With DFT-r2SCAN, we obtain for rhombohedral MgCd3HgSe5 in R3m, rhombohedral a hole conductivity effective mass (directional harmonic mean) of 0.221 m_0.
Calculations on monoclinic Mg2AlGaAs2O2 in Pc, monoclinic with optPBE-vdW yield a hole conductivity effective mass (directional harmonic mean) of 1.697 m_0 and a ΔH_mix relative to MgGaAsO (Pca21) and MgAlAsO (Pca21) of 0.401 meV atom⁻¹.
With BLYP, we obtain for monoclinic Cs2PbZn2Se4 in C2/m, monoclinic a hole conductivity effective mass (directional harmonic mean) of 1.063 m_0.
With r2SCAN+rVV10, we obtain for monoclinic InGa2Te2Se in Cm, monoclinic a hole conductivity effective mass (directional harmonic mean) of 0.611 m_0.